Calculated properties

Task: estimate the r2SCAN+rVV10 result for Pm$_{2}$AsS [I4$_{1}$/amd, no. 141].
Answer: volume 24.8 Å³/atom

Task: estimate the r2SCAN+U result for NaMnFeO$_{4}$ [Cmc2$_{1}$, no. 36].
Answer: volume 9.9 Å³/atom